DFT results

At the r2SCAN+rVV10 level, cubic PbSe(111) on top of rhombohedral YOF(0001) shows a work of separation W_sep of 0.20 J m-2, a shortest film–substrate distance of 2.85 angstrom and an interfacial dipole shift of 0.10 eV.

At the r2SCAN+rVV10 level, tetragonal CdZnTe2(112) [zincblende (110)] on top of chalcopyrite CuAlTe2(110) shows an ideal work of separation of 0.89 J m-2, a shortest cross-interface distance d_min of 2.54 angstrom and a potential step due to the interface dipole of -0.15 eV.

According to r2SCAN with HSE06 band edges, a Ta2Ni/GaP(100) stack (remark: this method failed its lab check) has an E_c − E_F at the interface of 1.17 eV and an E_F − E_v at the interface of 1.06 eV.

According to r²SCAN, a RuGa/InGaAs2(110) stack has a specific interface energy γ_i of 0.79 J m-2.

According to r2SCAN+rVV10, bcc W(110) on top of hexagonal SrIn2P2(0001) has a shortest film–substrate distance of 2.74 angstrom and an interfacial dipole shift of 0.38 eV.

At the r²SCAN level, a BaGe6/GaN(0001) stack shows a specific interface energy γ_i of 1.14 J m-2.

According to HSE06 + SOC, Al0.875Ga0.125As0.5P0.5/Al0.375Ga0.625As0.25P0.75 on GaP(001) has a CBM of the second layer relative to the first layer of 0.257 eV, a VBM of the first layer relative to the second layer of -0.122 eV, a calculated band gap of the first layer of 1.848 eV and a calculated band gap of the second layer of 1.983 eV.

At the r2SCAN+rVV10 level, I-42m Cu2ZnSiTe4(110) on Fd-3m La2Hf2O7(110) shows a work of separation W_sep of 0.33 J m-2, a shortest film–substrate distance of 1.82 angstrom and an interfacial dipole shift of 1.31 eV.

According to r²SCAN, a Hf5Si3/Si(110) stack, with Li segregated at the interface has a specific interface energy γ_i of 0.76 J m-2.

According to HSE06 + SOC, the Hg0.125Zn0.875S0.6875Te0.3125–ZnCdSe (93.75% Zn) heterointerface, coherently strained to (110)-oriented GaAs has a CBM of the second layer relative to the first layer of 0.119 eV, a VBM of the first layer relative to the second layer of 0.338 eV, a calculated band gap of the first layer of 1.778 eV and a calculated band gap of the second layer of 2.234 eV.

At the r²SCAN level, NiAs2 on Ge(001) shows a specific interface energy γ_i of 0.92 J m-2.

According to r2SCAN with HSE06 band edges, an YB12/Ga2AsP(001) stack (remark: this method failed its lab check) has an E_c − E_F at the interface of 0.78 eV and an E_F − E_v at the interface of 1.02 eV.